ZrTeSe4 (P2/m); r2SCAN+D3(BJ) (remark: doubtful); conduction-band effective mass: 0.21 m_e
Y5Ru4Ni (110) (P4/mmm), 9.5 Å thick film; r2SCAN; specific surface energy: 1.66 J/m^2
NbSn2S6 (P-31m), nanosheet, 3 monolayers; LDA (remark: doubtful: the cells may differ in a second way, such as a distortion that only some of them made, so their differences needn't come from the stated change); work function Φ: 6.23 eV
Lu2C3N6 (R-3c), Ca substituting for Lu, 1 in 8; PBEsol; total spin moment ms of the cell: 0.998 μ_B; highest spin magnetic moment among all atomic sites: 0.038 μ_B
Hf2ZrPd4As4 (I-42m); HSE06; calculated density: 8.870 g cm⁻³; average nearest-neighbor distance: 2.596 Å; cell length a: 6.082 Å; unit-cell parameter c: 11.88 Å; mean nearest-neighbour (NN) distance of palladium for a coordination number of 7: 2.616 Å
Sc6WSb2 (P-62m), (10-10) surface, 19.6 Å film; mBEEF; work function Φ: 3.16 eV
LuCuAs2 (100) (P4/nmm), 7.6 Å thick film; HSE06 (remark: doubtful: it includes the strain energy of another functional's geometry); specific surface energy: 1.22 J/m^2
Ta2Mo (P4/mmm); PBEsol; C33: 345.4 GPa; C44: 59.01 GPa; Poisson's ratio νH in the Hill approximation: 0.360; polycrystalline P-wave velocity: 4.636 km/s; transverse acoustic velocity vT in polycrystalline form: 2.168 km/s; elastic Debye temperature θD: 284.0 K
Ag7Au2Cu (Pm); PBEsol (remark: doubtful: the cell and its end members may not have kept one structure); energy of mixing ΔE_mix (reference states: Ag9Cu and Au9Cu, both in space group P2/m): -28.15 meV atom⁻¹
Ca3AuIn3Ge2 (P31m), neutral interstitial B (B_i), supercell size: 27 atoms; HSE06; density of states N(E) averaged over approximately EF ± 0.4 eV: 0.236 states/eV per atom
LiCd2AlSe4 (I-4), Pb substitutional on Al (Pb_Al), 1/5 substitution; mTASK; total spin moment ms of the cell: 0.981 μ_B; highest spin magnetic moment among all atomic sites: 0.148 μ_B
LaYO3 (C2/m); r2SCAN; mean atomic volume: 15.1 A^3/atom
TaMoB (Cmcm), (001) surface, 7.9 Å film; PBEsol; work function Φ: 3.96 eV
CoAu2AgIn (P3m1); r2SCAN; total magnetic moment per atom: 0.40 μB/atom
Ti2Ru3Ga (P4/mmm), neutral Ga vacancy (V_Ga), supercell size: 24 atoms; r2SCAN; mean outward relaxation of the nearest neighbours around the defect: -0.014 Å; maximum atomic displacement in the host lattice: 0.063 Å
chalcopyrite MgSiAs2 (I-42d), Fe substituting for Si, 1 in 8; r2SCAN; ΔE_sub: 1.69 eV
HfRh4Zn2Al (P4/mmm); r2SCAN; cell length a: 4.290 Å; unit-cell parameter c: 6.151 Å
ordered Cd0.8Zn0.2S0.2Te0.8 (Imm2); PET-MAD-S 1.6 (machine-learned potential) (remark: without LO-TO splitting); highest-frequency Γ mode without LO–TO splitting: 240 cm^-1
Cu7Al3 (100) (C2/m), 12.8 Å thick film; PBEsol; work function Φ: 4.30 eV
FeCuSbAsO6 (R3); r2SCAN; highest spin magnetic moment among all atomic sites: 1.996 μ_B
Mn6ZnGeN2 (P4/mmm), Mg substituting for Zn, 1 in 4; r2SCAN (remark: doubtful); ΔE_sub: 0.32 eV
LaSc2Ga4 (100) (Immm), 4.1 Å thick film; PET-MAD-S 1.6 (machine-learned potential); specific surface energy: 1.37 J/m^2
ordered CsBa0.5Sr0.5TeF (P4mm); r2SCAN; max. Γ phonon freq. (computed cell): 236.5 cm^-1
ScZrAl (110) (I4mm), 11.1 Å thick film; r2SCAN+SOC; density of states N(E) averaged over approximately EF ± 0.2 eV: 0.959 states/eV per atom
Ti2WGe2 (P4/mbm); PBEsol; lowest zone-centre optic mode frequency (negative when imaginary): 87.63 cm^-1
Pt8Te (I4/mmm); PBEsol; lowest zone-centre optic mode frequency (negative when imaginary): 50.71 cm^-1
B35 iron germanide (10-11), 10.6 Å thick film; PBEsol; specific surface energy: 2.16 J/m^2
La6Rh2CoAu (R3), neutral Rh vacancy (V_Rh) (next to 1 Au and 6 La), supercell size: 30 atoms; PBEsol; density of states N(E) averaged over approximately EF ± 0.4 eV: 0.931 states/eV per atom
ordered Zr0.5Ti0.5Si2 (110) (Pmma), 7.6 Å thick film; PBEsol; specific surface energy: 1.84 J/m^2
CdHg2SeTe2 (100) (Cmc2_1), 6.7 Å thick film; HSE06; calculated bandgap: 2.13 eV
Hf3Ni4Si2 (P31m), neutral Ni vacancy (9-fold site), 27-atom cell, from the pure elements; r2SCAN; formation energy E_f: 0.74 eV
Zr2N2Se (10-11) (P6_3/mmc), 6.1 Å thick film; HSE06; average nearest-neighbor distance: 2.133 Å; slab thickness between the outermost nuclei: 5.349 Å; shortest nearest-neighbor distance: 1.870 Å